| compound | space group | functional | result |
|---|---|---|---|
| CaRhP | Pnma | BEEF-vdW | density ρ 5.41 g/cm³; total density of states (TDOS) at EF 0.50 per eV per atom |
| PdCs3H3 | P4/mmm, No. 123 | DFT (r2SCAN) | density ρ 4.17 g/cm³; energy relative to competing phases 44 meV atom⁻¹; atomization energy per atom 2.13 eV atom⁻¹ |
| OsRuSi2 | Fm-3m, No. 225 | DFT (r2SCAN) | density ρ 11.53 g/cm³; energy relative to competing phases 14 meV atom⁻¹; atomization energy per atom 6.44 eV atom⁻¹; total density of states (TDOS) at EF 0.12 per eV per atom |
| BaPb2Cl6 | P31m | vdW-DF-cx | density ρ 5.17 g/cm³; energy relative to competing phases 14 meV atom⁻¹ |